First-principles data

compound	space group	functional	mean interband ε2 from 800 to 2500 nm
La4SnAsSe2	No. 10	r²SCAN+rVV10	5.8
ZrTiSbP	No. 164	DFT-r2SCAN	35
Y2InP	R-3m	r²SCAN+rVV10	13
Sc6PTe3S2	No. 12	DFT-r2SCAN	16
Co2SiP	No. 14	DFT-r2SCAN	13
Sc2IrAgGa4	Amm2	DFT-r2SCAN	29
HfFeRh4Zn2	P4/mmm	DFT-r2SCAN	32
Co5Rh	Cmmm	DFT-r2SCAN	36
Ti3NiIr2InAl2	No. 38	DFT-r2SCAN	32
LaCu2Al4Si	Pmm2	DFT-r2SCAN	37
Ti3Ni4P4	No. 71	DFT-r2SCAN	32
TiNb3Ga2N2	P3m1	DFT-r2SCAN	31
epsilon-Cu3Sn	Cmcm	DFT-r2SCAN	20
Y2Ru2Si2C	No. 12	DFT-r2SCAN	27
La2Ir4PdGe3	P-4m2	DFT-r2SCAN	37
CaNb2Al4	No. 139	DFT-r2SCAN	30
VW6Mo5	No. 71	DFT-r2SCAN	30
Cu3Al	No. 123	DFT-r2SCAN	3.3
Pd6Cu5Ge	No. 65	DFT-r2SCAN	38
Y6InP2S3	No. 12	DFT-r2SCAN	16
Ag5PSe6	C2/m	DFT-r2SCAN	32
LaMnAgSi2	No. 119	DFT-r2SCAN	21
La4Ni3Ge	Pmm2	DFT-r2SCAN	35
Nb10Si3B3	No. 42	DFT-r2SCAN	42